We ran r2SCAN on the a-ZrO$_{2}$/crystalline Ta$_{3}$Mo interface, interfacial oxygen 2 nm⁻² (remark: a learned potential made the glass) and found that its vacuum WF of the gate electrode with the dielectric removed is 4.738 eV and its unrelaxed W$_{sep}$ is 3.332 J m-2.
When the a-HfO$_{2}$/crystalline TaTi interface is calculated with r2SCAN (remark: a learned potential made the glass), the vacuum WF of the gate electrode with the dielectric removed is 4.336 eV and the unrelaxed W$_{sep}$ is 3.733 J m-2.
When the a-HfO$_{2}$/Cr$_{3}$Lu interface is calculated with r2SCAN (remark: a learned potential made the glass), the vacuum WF of the gate electrode with the dielectric removed is 3.170 eV and the unrelaxed W$_{sep}$ is 3.281 J m-2.
When the a-ZrO$_{2}$/crystalline TaTiN$_{2}$ interface, interfacial oxygen 7 nm⁻² is calculated with r2SCAN (remark: a learned potential made the glass), the vacuum WF of the gate electrode with the dielectric removed is 6.562 eV.
We ran r2SCAN on Co3Pt on amorphous HfO2 (remark: a learned potential made the glass) and found that its vacuum WF of the gate electrode with the dielectric removed is 4.464 eV and its unrelaxed W$_{sep}$ is 1.918 J m-2.
When the a-HfO$_{2}$/In$_{3}$La interface is calculated with r2SCAN (remark: a learned potential made the glass), the vacuum WF of the gate electrode with the dielectric removed is 2.796 eV and the unrelaxed W$_{sep}$ is 1.727 J m-2.
When crystalline Hf3Pb on amorphous ZrO2 is calculated with r2SCAN (remark: a learned potential made the glass), the vacuum WF of the gate electrode with the dielectric removed is 3.830 eV and the unrelaxed W$_{sep}$ is 4.059 J m-2.
When the a-Al$_{2}$O$_{3}$/largely disordered La$_{3}$Hf interface, interfacial oxygen 4.5 nm⁻² is calculated with r2SCAN (remark: a learned potential made the glass), the vacuum WF of the gate electrode with the dielectric removed is 2.855 eV.
When the a-ZrO$_{2}$/Rh$_{3}$Ir interface is calculated with r2SCAN (remark: a learned potential made the glass), the vacuum WF of the gate electrode with the dielectric removed is 4.784 eV and the unrelaxed W$_{sep}$ is 1.774 J m-2.
We ran r2SCAN on Lu3Nb on amorphous HfO2 (remark: a learned potential made the glass) and found that its vacuum WF of the gate electrode with the dielectric removed is 3.103 eV and its unrelaxed W$_{sep}$ is 4.031 J m-2.
When the a-HfO$_{2}$/crystalline HfNb interface is calculated with r2SCAN (remark: a learned potential made the glass), the vacuum WF of the gate electrode with the dielectric removed is 4.143 eV and the unrelaxed W$_{sep}$ is 3.892 J m-2.
We ran r2SCAN on the a-HfO$_{2}$/crystalline Ti$_{3}$MoN$_{4}$ interface, interfacial oxygen 7 nm⁻² (remark: a learned potential made the glass) and found that its vacuum WF of the gate electrode with the dielectric removed is 6.156 eV.
When the a-Al$_{2}$O$_{3}$/PtSb interface is calculated with r2SCAN (remark: a learned potential made the glass), the vacuum WF of the gate electrode with the dielectric removed is 4.449 eV and the unrelaxed W$_{sep}$ is 0.234 J m-2.
When the a-HfSiO$_{4}$/crystalline Ir$_{3}$Al interface, interfacial oxygen 7 nm⁻² is calculated with r2SCAN (remark: a learned potential made the glass), the vacuum WF of the gate electrode with the dielectric removed is 5.332 eV and the unrelaxed W$_{sep}$ is 2.587 J m-2.
We ran r2SCAN on the a-ZrO$_{2}$/PtZn interface (remark: a learned potential made the glass) and found that its vacuum WF of the gate electrode with the dielectric removed is 4.360 eV and its unrelaxed W$_{sep}$ is 1.430 J m-2.
We ran r2SCAN on Y3Os on amorphous ZrO2 (remark: a learned potential made the glass) and found that its vacuum WF of the gate electrode with the dielectric removed is 3.082 eV.
When the a-ZrO$_{2}$/largely disordered Mg$_{3}$Ru interface, interfacial oxygen 4.5 nm⁻² is calculated with r2SCAN (remark: a learned potential made the glass), the vacuum WF of the gate electrode with the dielectric removed is 3.842 eV.
We ran r2SCAN on the a-HfO$_{2}$/crystalline W$_{3}$HfC$_{4}$ interface, interfacial oxygen 4.5 nm⁻² (remark: a learned potential made the glass) and found that its vacuum WF of the gate electrode with the dielectric removed is 5.099 eV.
When crystalline HfZrN2 on amorphous Al2O3 with 2 O/nm² between them is calculated with r2SCAN (remark: a learned potential made the glass), the vacuum WF of the gate electrode with the dielectric removed is 4.606 eV and the unrelaxed W$_{sep}$ is 3.946 J m-2.
We ran r2SCAN on the a-HfSiO$_{4}$/crystalline Re$_{3}$Ti interface, interfacial oxygen 4.5 nm⁻² (remark: a learned potential made the glass) and found that its vacuum WF of the gate electrode with the dielectric removed is 4.958 eV and its unrelaxed W$_{sep}$ is 1.485 J m-2.
When crystalline TaZr on amorphous ZrO2 with 2 O/nm² between them is calculated with r2SCAN (remark: a learned potential made the glass), the vacuum WF of the gate electrode with the dielectric removed is 3.547 eV and the unrelaxed W$_{sep}$ is 3.956 J m-2.
When the a-HfO$_{2}$/crystalline Zr$_{3}$Hf interface, interfacial oxygen 4.5 nm⁻² is calculated with r2SCAN (remark: a learned potential made the glass), the vacuum WF of the gate electrode with the dielectric removed is 3.957 eV and the unrelaxed W$_{sep}$ is 3.641 J m-2.
When the a-Al$_{2}$O$_{3}$/largely disordered ZnZr interface, interfacial oxygen 4.5 nm⁻² is calculated with r2SCAN (remark: a learned potential made the glass), the vacuum WF of the gate electrode with the dielectric removed is 4.032 eV.
When InOs on amorphous ZrO2 is calculated with r2SCAN (remark: a learned potential made the glass), the vacuum WF of the gate electrode with the dielectric removed is 4.134 eV and the unrelaxed W$_{sep}$ is 0.431 J m-2.
When the a-ZrO$_{2}$/V$_{3}$Al interface is calculated with r2SCAN (remark: a learned potential made the glass), the vacuum WF of the gate electrode with the dielectric removed is 3.926 eV and the unrelaxed W$_{sep}$ is 2.949 J m-2.
When the a-HfO$_{2}$/crystalline AgTi interface is calculated with r2SCAN (remark: a learned potential made the glass), the vacuum WF of the gate electrode with the dielectric removed is 3.813 eV and the unrelaxed W$_{sep}$ is 2.824 J m-2.
When the a-HfO$_{2}$/Pt$_{3}$Rh interface is calculated with r2SCAN (remark: a learned potential made the glass), the vacuum WF of the gate electrode with the dielectric removed is 5.207 eV and the unrelaxed W$_{sep}$ is 1.625 J m-2.
We ran r2SCAN on Ir3Pt on amorphous HfO2 (remark: a learned potential made the glass) and found that its vacuum WF of the gate electrode with the dielectric removed is 5.220 eV and its unrelaxed W$_{sep}$ is 1.863 J m-2.
We ran r2SCAN on Ba3Nb on amorphous ZrO2 (remark: a learned potential made the glass) and found that its vacuum WF of the gate electrode with the dielectric removed is 2.410 eV.
When the a-HfO$_{2}$/crystalline Mo interface, interfacial oxygen 7 nm⁻² is calculated with r2SCAN (remark: a learned potential made the glass), the vacuum WF of the gate electrode with the dielectric removed is 5.478 eV and the unrelaxed W$_{sep}$ is 2.060 J m-2.
We ran r2SCAN on crystalline Ti3AlN4 on amorphous HfO2 with 7 O/nm² between them (remark: a learned potential made the glass) and found that its vacuum WF of the gate electrode with the dielectric removed is 6.084 eV.
We ran r2SCAN on the a-Al$_{2}$O$_{3}$/crystalline IrRu interface, interfacial oxygen 4.5 nm⁻² (remark: a learned potential made the glass) and found that its vacuum WF of the gate electrode with the dielectric removed is 5.997 eV and its unrelaxed W$_{sep}$ is 1.719 J m-2.